Simulation summary

Within PBE, cubic AsB(110) (thickness t = 8.5 Å) is found to have an average nearest-neighbour interatomic distance of 2.047 Å, a height difference between the highest and lowest nuclei in the film of 7.171 Å and a minimum distance between any two atoms of 2.014 Å.